{"formula": "Si0.5Ge0.5(100)-(2×1), with one H on each dimer atom", "case": "etch step H2O2(g) → H2O (near the surface, with no covalent bond to it) + O (on a further Ge and its neighbour Ge), with the surface's Ge-Ge and Ge-Ge parted (the first reaction of H2O2 near the Ge-Ge back bond of (*Ge)(*Si)(*SiH)GeH), near the site: one Ge that starts bonded to Si at 2.38, Ge at 2.44, Ge at 2.44 and Ge at 2.46 Å, 1.22 nm² cell", "xc": "r2SCAN+rVV10", "remark": "one random arrangement of the alloy", "scissile O–O bond length in the transition-state geometry [Å]": 1.86, "TS imaginary frequency (lower bound) [cm-1]": 496}